Computed values

vacuum-separated Hf0.5Zr0.5O2 (-111) slab containing 2 cation layers and constructed from the monoclinic structure (space group P21/c), alternating Hf/Zr layers, 4 substitution(s) of 2 F for one O per 44 Å² cell on each side / r²SCAN+rVV10 (remark: not checked against measurements; it may have no barrier to the lower form; only metastable) / E − E_min (E_min: lowest energy found for this film): 86 meV per cation